Compound, Symmetry, Case, Functional, Result
MgMoO, P2_1/m, spin-paired calculation, r²SCAN, D_calc 6.49 g/cc; cohesive energy 5.19 eV atom⁻¹; N(EF) 0.218 per eV per atom
Li6Mg6GaAlP8, P-42m, -, r2SCANh, magnetization M 0.0 μB/atom
K3LiSiO4, P2_1/c, (100)-oriented surface, r²SCAN, specific surface energy 0.5 J/m2
ZrSnGeO6, P321, -, r2SCAN+U+rVV10, D_calc 6.24 g/cc
Li2RuNbO6, Pc, (010) surface, r²SCAN, specific surface energy 1.2 J/m2
TiMo3B8, P-6m2, -, r²SCAN, formation energy from the elements -0.6 eV atom⁻¹
PbAl2O4, Ama2, -, AFQMC on cohesion (with the RPA's size correction), auxiliary-field QMC cohesive energy E_coh 5.80 eV atom⁻¹; ratio of the correlation contribution to the total cohesive energy 33 %
ScWAs3, I4/mmm, -, r2SCAN+rVV10, magnetization M 0.0 μB/atom
MoBr2F, C2/c, -, r2SCAN+U+rVV10, average volume per atom 24 Å3/atom
B-Ta2O5, C2/c, no spin, r2SCAN+rVV10, bulk elastic modulus 142 GPa
NaBiO2, C2/c, -, HSE, computed bandgap energy 2.0 eV
Al3Si4Sb3, P3, -, r2SCAN+rVV10, formation energy from the elements -0.1 eV atom⁻¹
CaSe, P6_3/mmc, -, derived from diffusion Monte Carlo on cohesion (with LDA's fixed nodes) and from the RPA on formation and cohesion (on r2SCAN's orbitals), amount by which the random phase approximation underestimates the cohesive energy 0.32 eV atom⁻¹
Al2SeO6, P321, -, HSE, formation energy from the elements -2.0 eV atom⁻¹
V4MoS8, Cm, "double counting: fixed, kelvin: 600", PBEsol+DMFT at 600 K with a fixed double counting, relative DMFT spectral weight of the magnetic ions at the poorer gap edge (taken as 0 for no gap or a gap set by a wide band) 0.00 %
Al2Hf3N5, P3m1, -, r²SCAN, magnetization M 0.0 μB/atom
Mn3Ir, Cmcm, (021)-oriented surface, r²SCAN, specific surface energy 2.0 J/m2
Sr5P2O2, P4/nmm, -, r²SCAN, magnetization M 0.0 μB/atom
CdGaAsO, P-1, -, r2SCAN+rVV10, average volume per atom 19 Å3/atom
ZrTcZn4, F-43m, -, PBEsol+DMFT at 600 K with a fixed double counting, relative DMFT spectral weight of the magnetic ions at the poorer gap edge (taken as 0 for no gap or a gap set by a wide band) 0.00 %
Sr2Zn2TiN4, Pbcn, -, r²SCAN, magnetization M 0.0 μB/atom
PtCd4, Im-3m, spin-paired calculation, r²SCAN, D_calc 8.89 g/cc; cohesive energy 2.25 eV atom⁻¹; N(EF) 0.229 per eV per atom
TiNi2Si2Bi, P6_3/mmc, -, r²SCAN, D_calc 7.49 g/cc; signed distance to the hull of all other phases (positive above) 306 meV atom⁻¹; cohesive energy 4.56 eV atom⁻¹; N(EF) 0.46 per eV per atom
Fe2UO6, P-31m, -, r2SCAN+U, bulk elastic modulus 202 GPa
YTiN, Cmm2, -, r²SCAN, D_calc 5.09 g/cc; signed distance to the hull of all other phases (positive above) 35 meV atom⁻¹; cohesive energy 5.88 eV atom⁻¹; N(EF) 0.45 per eV per atom
(H3O)Fe2O(AsF6)4F, Pm, -, r2SCAN+U+rVV10, D_calc 3.39 g/cc; signed distance to the hull of all other phases (positive above) 28 meV atom⁻¹
AgF2, Pna2_1, -, r²SCAN, magnetization M 0.0 μB/atom
AcPtBi, F-43m, -, r²SCAN, average volume per atom 30 Å3/atom
LaGaO2, P2_1, -, r²SCAN, average volume per atom 17 Å3/atom
Sr2WO4S, P-1, -, r²SCAN, magnetization M 0.0 μB/atom
BaSnRuO5, R3m, -, r²SCAN, D_calc 7.08 g/cc; signed distance to the hull of all other phases (positive above) 63 meV atom⁻¹; cohesive energy 5.15 eV atom⁻¹; N(EF) 0.15 per eV per atom
Fe2Ni, Pnma, (203)-oriented surface, r²SCAN, specific surface energy 2.5 J/m2